{"formula": "BaCuFTe", "sg": "No. 129", "xc": "PET-MAD-S 1.6 (machine-learned potential)", "lowest optical phonon at the zone centre (negative if imaginary) [cm⁻¹]": 28.11}